First-principles data

1. Ti2AsF [Cmcm, No. 63]: r²SCAN+rVV10 E_form -1.39 eV/atom
2. CrAgAl2 [Pm, No. 6]: r2SCAN E_form -0.03 eV/atom
3. TiSnO2 [R-3m, No. 166]: r²SCAN+U+rVV10 E_form -2.26 eV/atom
4. Ga2IrO5 [P2/m]: r2SCAN E_form -1.60 eV/atom
5. ZrTiVO6 [Pna2_1, No. 33]: r²SCAN+U E_form -3.18 eV/atom
6. Cu2CoScO5 [P6_3mc, No. 186]: r²SCAN+U E_form -1.65 eV/atom
7. Bi3Mn4O6(O2)4 [P1, No. 1]: r²SCAN+U E_form -1.15 eV/atom
8. Cu2RhO2F [P-3m1]: r2SCAN E_form -0.81 eV/atom
9. Ti2CrGa5 [P4/mmm, No. 123]: PBEsol E_form -0.37 eV/atom
10. SrCuCrF6 [I4/mmm, No. 139]: r²SCAN+U E_form -2.92 eV/atom
11. GaSb3O6 [R3c, No. 161]: r²SCAN+rVV10 E_form -1.51 eV/atom
12. FeCo2Ga4 [Cmmm, No. 65]: r2SCAN E_form -0.14 eV/atom
13. Zr12Nb3Ni15In10Bi5 [C2, No. 5]: revTPSS E_form -0.37 eV/atom
14. ScGaN2 [P3m1, No. 156]: r2SCAN E_form -1.38 eV/atom
15. K2HgSn [P6_3/mmc, No. 194]: r²SCAN+rVV10 E_form -0.29 eV/atom
16. Cu3Si2Bi3 [Pm, No. 6]: r²SCAN+rVV10 E_form 0.06 eV/atom
17. TiTa3N6 [P6_3/mcm, No. 193]: r2SCAN E_form -0.97 eV/atom
18. Zn2SnSe4 [I-42m, No. 121]: HSE06 E_form -0.65 eV/atom
19. MnFe3PdB4 [P4_2mc, No. 105]: r2SCAN E_form -0.26 eV/atom
20. Sc2WN4 [P2_1/m, No. 11]: r2SCAN E_form -1.35 eV/atom
21. V3Fe3Sn4 [Cm]: r2SCAN E_form 0.00 eV/atom
22. IrN2O7 [Cm, No. 8]: r²SCAN+rVV10 E_form -0.38 eV/atom
23. CdAlGeAs3 [Pc, No. 7]: r²SCAN+rVV10 E_form -0.28 eV/atom
24. Mn2CoZn [P4/mmm, No. 123]: r2SCAN E_form -0.15 eV/atom